Calculated properties

compound	symmetry	system	functional	remark	result
pristine Mo(110)	-	Mo(CO)6 adsorbed on a full inhibitor layer of butylphosphonic acid (bound by BuPO3H2 → PC4H10O3* + ½ H2; 5.9 per nm²), less one molecule per cell,, 1.54 nm² cell	transition-state theory on optB88-vdW//r2SCAN+rVV10	not checked against measurements; the reference layer relaxed to a lower form; with estimated vibrations	base-10 logarithm of the rate constant for desorption of the intact molecule in s⁻¹ at 150 °C 10.7; base-10 logarithm of the rate constant for desorption of the intact molecule in s⁻¹ at 250 °C 11.8; base-10 logarithm of the rate constant for desorption of the intact molecule in s⁻¹ at 350 °C 12.5
α-cristobalite SiO2(101) with 4.9 single silanols per nm²	-	reaction O-Hf(C5H5)2Cl* + H2O → O-Hf(C5H5)2(OH)* + HCl (co-reactant's ligand exchange; following O-H* + HfCp2Cl2 → O-Hf(C5H5)2Cl* + HCl; the grafted Hf is bonded to one O of the surface), 1.63 nm² cell	transition-state theory on RPBE//r2SCAN+rVV10	r2SCAN+rVV10 missed its lab check on barriers; a higher saddle may lie on the way; the products lie above the transition state	log10 k (s⁻¹) for barrier crossing from the adsorbed state, 300 °C 4.2; log10 k (s⁻¹) for barrier crossing from the adsorbed state, 400 °C 5.5
reaction Ru(dmbd)* → Ru(CH3C(CH)C(CH2)CH3)* + H* on Ru(10-15)	-	dmbd: 2,3-dimethylbutadiene	r2SCAN+rVV10//rev-vdW-DF2	this method puts whole depositions too far uphill	ΔE_rxn (species adsorbed separately) -0.12 eV
gaseous SeMe(OMe)	-	-	PBE0-D3(BJ)	-	magnitude of the dipole moment 1.83 D; E(HOMO) -6.27 eV; calculated energy difference between the LUMO and the HOMO 5.52 eV; zero point energy 207.3 kJ/mol; absolute entropy at 298 K (standard state) 337 J/(mol K); harmonic wavenumber of the most intense infrared absorption 1077 cm^-1
freestanding (001)-oriented ZrO2 thin film 8 cation layers thick, cut from the ferroelectric orthorhombic Pca2_1 phase	-	polar axis c, with 2 H2O taken up on each face and 1 × (H⁺ taken off on the positive face and H⁺ added on the negative face) per 27 Å² cell	one-shot HSE06 on r2SCAN+rVV10 orbitals and geometries	not checked against measurements; rough, as the bare film leaves this phase	ΔE_ads per cell for H2O on the clean film (negative for exothermic adsorption) -4.768 eV
1,3-dimethylimidazol-2-ylidene adsorbed on amorphous HfO2 with 6.7 OH per nm²	-	coverage 0.84 per nm², intact	RPBE-D3//r2SCAN+rVV10	not checked against measurements; one small patch, and a learned potential made the glass	E_ad (negative values indicate attraction to the surface) -1.59 eV
gas-phase protolysis RuCp2 + HCOOH → Ru(HCOO)Cp + CpH	-	-	r2SCAN-D4//ωB97X-D3(BJ)	the same calculation in ωB97M-V missed its lab check on transition metals' reaction enthalpies	enthalpy change of the reaction at 298 K 189.7 kJ/mol
conversion of the ring species cyclo[C(CH3)(NCH3)N(CH3)SiH]* to cyclo[C(CH3)(NCH3)N(CH3)Si]* with release of H* onto Ir(111)	-	-	optB88-vdW//rev-vdW-DF2	not checked against measurements; a bond is so stretched that an adsorbate may be little more than its pieces	ΔE_rxn (species adsorbed separately) -0.62 eV
pristine Cu(111)	-	reaction AlMe3 → AlMe2* + Me* (AlMe3 = trimethylaluminium), 0.88 nm² cell, gas at 10 Pa	transition-state theory on r2SCAN+rVV10	this method missed its lab check on sticking probabilities; a lower path may exist; the product can fall back, so it assumes a further step that takes 1 s	log10(r_net / s⁻¹) per site at 150 °C, competing reactions neglected 0.2; log10(r_net / s⁻¹) per site at 250 °C, competing reactions neglected -2.2; log10(r_net / s⁻¹) per site at 350 °C, competing reactions neglected -3.8; log10(r_net / s⁻¹) per site at 450 °C, competing reactions neglected -5.0
diamond cubic Si	Fd-3m, cubic	substitutional Tc (Tc_Si), in its lowest form at each charge	DD-r2SCAN	-	trace of the relaxation volume tensor for q = +1, E_F at the VBM 3.1 Å³; relaxation volume in charge state +1 with the Fermi level at the conduction band minimum 0.4 Å³; linear strain dependence of the formation energy under in-plane biaxial tension on (001), defect charge +1, Fermi level pinned at the valence band edge -24 meV/%; linear coefficient of E_f(ε) for uniaxial stress in the [110] direction, ε > 0 in tension, charge state +1, ε_F at the VBM -11 meV/%
ionizing electron–Ti(SiCl3)Cl3 collision in the gas phase that yields the TiCl3 cation, a neutral SiCl3 fragment and 2 free electrons	-	-	r2SCAN-D4//ωB97X-D3(BJ)	not checked against measurements	0 K thermochemical threshold energy 10.46 eV
amorphous In-Ga-Zn oxide (In:Ga:Zn = 1:3:2)	-	O atom (bonded to 1 Ga and 2 Zn; 2.69 Å from the defect) at interstitial H (charge -1; as a hydroxyl; nearest metals Ga at 2.3 Å, Zn at 2.5 Å, Ga at 2.8 Å, Zn at 2.8 Å and Ga at 2.9 Å)	HSE06 on r2SCAN geometries	such values missed their lab check; a learned potential made the glass; metals trap two of the electrons, and in HSE06 such forms are almost never as stable as charge +1	¹⁷O NMR quadrupolar coupling parameter C_Q 5.98 MHz
the gas-phase dissociation CuCl(py) → Cu(py) + Cl	-	py: pyridine	PBE0-D3(BJ)//ωB97X-D3(BJ)	not checked against measurements	BDE at 0 K 4.96 eV
aqueous cleavage of the Ge-Si bond of Ge(OSiH3)2(SiH3)-SiH3 (a cluster model of SiGe under its native oxide) by F⁻	-	3 further explicit waters, etchant at 1 mol/L, an alternative to the lowest path found, associative path	PBE0-D3(BJ)/SMD//B3LYP-D4	this method missed its lab check; rough, as a constrained structure stands in for a saddle; ωB97M-V's barriers for Ge and SiGe are far above those from measured etch rates	activation free energy at 25 °C (largest rise from the reactants or any earlier minimum) 141.4 kJ/mol
amorphous InGaZnO4	-	O atom (bonded to 2 In and 1 Zn; 3.20 Å from the defect) at interstitial H (charge +1; as a hydroxyl; nearest metals In at 2.5 Å, In at 2.7 Å, In at 2.7 Å, Ga at 2.7 Å and Ga at 2.8 Å)	r²SCAN	not checked against measurements; a learned potential made the glass; without the cell's charged background, about 0.2 eV higher per unit of positive charge; with the core hole its sign may differ	ΔE_B(O 1s, initial state) with respect to the pristine-film O average -0.11 eV; initial-state O 1s core-level shift (CLS) from the same atom's binding energy in the pristine structure 0.13 eV
a rearranged form of bare β-Ga2O3(010), after replacing 0.7 O per nm² by 2 F each	-	1.37 nm² cell	r2SCAN+rVV10	a rebuilt layer, which a real surface needn't reach	ΔV_vac relative to the unmodified surface, referenced to the bulk-like potential in the slab interior -0.41 eV